LAK on r2SCAN geometries predicts that AlN (P63mc) with As on 2.78% of the N sites (1.3×10²¹ cm⁻³) (periodic array of neutral dopants, at the undoped r2SCAN lattice, no spin-orbit coupling) (remark: not checked against measurements; the valence band edge is ill-defined) has a calculated mean energy of the As p in-gap level relative to the valence band maximum of 0.81 eV, a calculated bottom of the As p in-gap level, above E_VBM of 0.49 eV, a calculated top of the As p impurity level in the band gap, relative to the valence band maximum of 1.08 eV, an occupation of the As p level between the VBM and CBM of 100 % and an As character of the As p-like in-gap state of 37 %.